Calculated properties

DFT (r2SCAN) run on one added water molecule (whole or as two hydroxyls) in amorphous In-Ga-Zn oxide (In:Ga:Zn = 10:1:1), at a site beside a void where it rests at charge 0 as two hydroxyls, with O bonded to In at 2.26 Å, In at 2.32 Å, In at 2.33 Å, and O bonded to In at 2.15 Å, In at 2.18 Å (remark: a learned potential made the glass; not checked against measurements, and a related check on crystals missed; one site in one model) finished: ΔE(molecule → 2 OH) = -0.98 eV
DFT (r2SCAN) run on one added water molecule (whole or as two hydroxyls) in amorphous In-Ga oxide (In:Ga = 3:1), at a site beside a void where it rests at charge 0 as two hydroxyls, with O bonded to Ga at 1.97 Å, In at 2.23 Å, In at 2.63 Å, and O bonded to Ga at 1.91 Å, In at 2.28 Å (remark: a learned potential made the glass; not checked against measurements, and a related check on crystals missed; one site in one model) finished: ΔE(molecule → 2 OH) = -0.78 eV
hybrid DFT (HSE06) run on one added water molecule (whole or as two hydroxyls) in amorphous In-Ga oxide (In:Ga = 1:5), at a site beside a void where it rests at charge 0 as two hydroxyls, with O bonded to Ga at 1.89 Å, In at 2.20 Å, Ga at 2.26 Å, and O bonded to Ga at 1.93 Å, Ga at 1.94 Å (remark: a learned potential made the glass; not checked against measurements, and a related check on crystals missed; one site in one model) finished: ΔE(molecule → 2 OH) = -0.65 eV
HISS run on one added water molecule (whole or as two hydroxyls) in amorphous InGaZnO4 of low density (5.53 g/cm³), at a site beside a void where it rests at charge 0 as two hydroxyls, with O bonded to In at 2.14 Å, In at 2.21 Å, In at 2.26 Å, and O bonded to In at 2.14 Å, In at 2.20 Å (remark: a learned potential made the glass; not checked against measurements, and a related check on crystals missed; one site in one model; includes a lasting rearrangement of the glass) finished: ΔE(molecule → 2 OH) = -0.63 eV
hybrid DFT (HSE06) run on one added water molecule (whole or as two hydroxyls) in amorphous In-Zn oxide (In:Zn = 1:2), at a site beside a void where it rests at charge 0 as two hydroxyls, with O bonded to Zn at 1.99 Å, Zn at 2.14 Å, In at 2.27 Å, and O bonded to Zn at 2.09 Å, In at 2.17 Å (remark: a learned potential made the glass; not checked against measurements, and a related check on crystals missed; one site in one model; includes a lasting rearrangement of the glass) finished: ΔE(molecule → 2 OH) = -1.15 eV
HISS run on one added water molecule (whole or as two hydroxyls) in amorphous Ga-Zn oxide (Ga:Zn = 1:1), at a site beside a void where it rests at charge 0 as two hydroxyls, with O bonded to Zn at 2.10 Å, Zn at 2.16 Å, Ga at 2.16 Å, and O bonded to Ga at 1.88 Å, Zn at 2.17 Å, Zn at 2.44 Å (remark: a learned potential made the glass; not checked against measurements, and a related check on crystals missed; one site in one model) finished: ΔE(molecule → 2 OH) = -0.32 eV
HSE06 (relaxed in HSE06) run on amorphous In2O3 after uptake of one water molecule (molecular, or dissociative to give two OH), at a site beside a void where it rests at charge 0 as two hydroxyls, with O bonded to In at 2.14 Å, In at 2.20 Å, and O bonded to In at 2.15 Å, In at 2.22 Å, In at 2.23 Å (remark: a learned potential made the glass; not checked against measurements, and a related check on crystals missed; one site in one model) finished: ΔE(molecule → 2 OH) = -0.72 eV
HSE06 (relaxed in HSE06) run on one added water molecule (whole or as two hydroxyls) in amorphous In-Ga-Zn oxide (In:Ga:Zn = 2:3:1), at a site beside a void where it rests at charge 0 as two hydroxyls, with O bonded to Zn at 2.03 Å, In at 2.17 Å, In at 2.49 Å, and O bonded to Zn at 2.00 Å, In at 2.18 Å, In at 2.29 Å (remark: a learned potential made the glass; not checked against measurements, and a related check on crystals missed; one site in one model) finished: ΔE(molecule → 2 OH) = -0.72 eV
hybrid DFT (HSE06) run on H2O/2OH defect from one additional water molecule in amorphous In-Ga-Zn-O (cation composition 3:1:2), at a site beside a void where it rests at charge 0 as two hydroxyls, with O bonded to Ga at 1.86 Å, Zn at 2.02 Å, and O bonded to In at 2.11 Å, In at 2.33 Å (remark: a learned potential made the glass; not checked against measurements, and a related check on crystals missed; one site in one model) finished: ΔE(molecule → 2 OH) = -0.73 eV
DFT (r2SCAN) run on one added water molecule (whole or as two hydroxyls) in amorphous In-Zn oxide (In:Zn = 2:1), at a site beside a void where it rests at charge 0 as two hydroxyls, with O bonded to Zn at 2.05 Å, In at 2.16 Å, In at 2.22 Å, and O bonded to Zn at 1.93 Å, In at 2.12 Å (remark: a learned potential made the glass; not checked against measurements, and a related check on crystals missed; one site in one model) finished: ΔE(molecule → 2 OH) = -0.24 eV
hybrid DFT (HSE06) run on H2O/2OH defect from one additional water molecule in amorphous In-Ga-Zn-O (cation composition 1:4:1), at a site beside a void where it rests at charge 0 as two hydroxyls, with O bonded to Ga at 1.90 Å, Zn at 2.08 Å, In at 2.38 Å, and O bonded to Zn at 1.96 Å, Zn at 2.11 Å, In at 2.28 Å (remark: a learned potential made the glass; not checked against measurements, and a related check on crystals missed; one site in one model; includes a lasting rearrangement of the glass) finished: ΔE(molecule → 2 OH) = -0.13 eV
DFT (r2SCAN) run on one added water molecule (whole or as two hydroxyls) in amorphous In-Ga oxide (In:Ga = 1:1), at a site beside a void where it rests at charge 0 as two hydroxyls, with O bonded to Ga at 1.87 Å, In at 2.08 Å, and O bonded to Ga at 2.03 Å, In at 2.17 Å (remark: a learned potential made the glass; not checked against measurements, and a related check on crystals missed; one site in one model) finished: ΔE(molecule → 2 OH) = -0.27 eV
hybrid DFT (HSE06) run on one added water molecule (whole or as two hydroxyls) in amorphous In-Zn oxide (In:Zn = 1:1), at a site beside a void where it rests at charge 0 as two hydroxyls, with O bonded to Zn at 1.98 Å, Zn at 2.08 Å, In at 2.32 Å, and O bonded to Zn at 2.03 Å, Zn at 2.03 Å, In at 2.24 Å (remark: a learned potential made the glass; not checked against measurements, and a related check on crystals missed; one site in one model; includes a lasting rearrangement of the glass) finished: ΔE(molecule → 2 OH) = -1.60 eV
hybrid DFT (HSE06) run on one added water molecule (whole or as two hydroxyls) in amorphous In-Ga-Zn oxide (In:Ga:Zn = 1:1:4), at a site beside a void where it rests at charge 0 as two hydroxyls, with O bonded to Zn at 2.11 Å, In at 2.26 Å, and O bonded to Zn at 1.97 Å, Zn at 2.08 Å, Zn at 2.18 Å (remark: a learned potential made the glass; not checked against measurements, and a related check on crystals missed; one site in one model; includes a lasting rearrangement of the glass) finished: ΔE(molecule → 2 OH) = -0.52 eV
HISS run on one added water molecule (whole or as two hydroxyls) in amorphous In-Ga oxide (In:Ga = 1:2), at a site beside a void where it rests at charge 0 as two hydroxyls, with O bonded to Ga at 1.85 Å, Ga at 1.87 Å, and O bonded to In at 2.18 Å, In at 2.22 Å, Ga at 2.25 Å (remark: a learned potential made the glass; not checked against measurements, and a related check on crystals missed; one site in one model) finished: ΔE(molecule → 2 OH) = -0.38 eV
hybrid DFT (HSE06) run on H2O/2OH defect from one additional water molecule in amorphous In-Ga-Zn-O (cation composition 2:1:1), at a site beside a void where it rests at charge 0 as a whole molecule, with O bonded to Zn at 2.11 Å (remark: a learned potential made the glass; not checked against measurements, and a related check on crystals missed; one site in one model) finished: ΔE(molecule → 2 OH) = 0.01 eV